{"compound": "SiH₃CH₃ adsorbate on the Si-terminated (011) surface of PtSi (axis setting b < a < c) precovered with 17.7 Pt atoms per nm²", "system": "1.58 nm² cell", "method": "rev-vdW-DF2", "remark": "an adsorbed state may be short-lived; it may split as it lands", "intra-adsorbate C–H bond length [Å]": 1.10, "intra-adsorbate C–Si bond length [Å]": 1.87, "longest Si–H bond in the adsorbed species [Å]": 1.54}